Computed values

Within rev-vdW-DF2 on r2SCAN+rVV10 geometries, one Ar atom in SiOₓ (amorphous, x = 1.75, cell formula Si40O70) (one amorphous cell, at its Si8O7 ring bottleneck, nearest atom 2.54 Å from the center in the gas-free matrix, minimum penetrant–matrix distance Ar–O 2.77 Å) (remark: not checked against measurements; the glass is a bond-switching model) is found to have a gas permeation barrier, taken as the maximum insertion energy along the easiest path through the glass with respect to the free gas of 0.59 eV and a diffusion barrier (highest point on the lowest-barrier path through the glass, relative to the lowest-energy site) of 0.86 eV.
Within r2SCAN+rVV10, the band of the N-H stretch of hydrogen-bonded NH bonded to Hf and Si (one mode per cell) at the reacting site after the step N-H* + Hf(MeCp)2Me(OMe) → N-Hf(MeCp)2(OMe)* + CH4 on β-Si3N4(0001) (NH2: 6.0 nm⁻², NH: 6.0 nm⁻²) (1.5 nm² supercell) (remark: not checked against measurements; the product may have lower forms) is found to have an infrared intensity per cell for polarization perpendicular to the surface of 60 km/mol.